DFT results

Calculations on BaAu4Si (space group Cmcm) with r2SCAN meta-GGA yield an electronic density of states at the Fermi level N(EF) of 0.29 per eV per atom.
With r2SCAN meta-GGA, we obtain for Ta5Mo4Co (space group P4/mmm) a CIELAB lightness L* of 78, a CIE a* of 1, a CIELAB b* (+ yellow, − blue) of 1 and a colour coordinate C* (CIELAB) of 2.
With r2SCAN meta-GGA, we obtain for MoNb₃Ru (space group No. 63) a per-atom electron population of the occupied Nb(4d) states of 4.1, a mean energy of the filled niobium 4d states measured from the Fermi level of -2.61 eV, a per-atom electron population of the occupied Mo(4d) states of 5.3, a mean energy of the filled molybdenum 4d states measured from the Fermi level of -2.39 eV, a per-atom electron population of the occupied Ru(4d) states of 7.2 and a mean energy of the filled ruthenium 4d states measured from the Fermi level of -3.22 eV.
With r2SCAN + SOC, we obtain for BiSe₃Si (space group No. 148) a r²SCAN energy gap with spin-orbit interaction of 0.53 eV.